Computed values

TaCo4Cu (space group F-43m) by PBEsol+DMFT -> largest persistent d-electron local moment in the paramagnet 0.424 Bohr magnetons, highest instantaneous on-site magnetic moment of the d electrons 1.494 Bohr magnetons